SrAg7Al5 [Imm2] was studied in r2SCAN, where its permittivity at 633 nm (ε1) equals -13 and its permittivity at 633 nm (ε2) equals 21.
BaPt2P2 [I4/mmm] was studied in r2SCAN, where its permittivity at 633 nm (ε1) equals -2.4 and its permittivity at 633 nm (ε2) equals 13.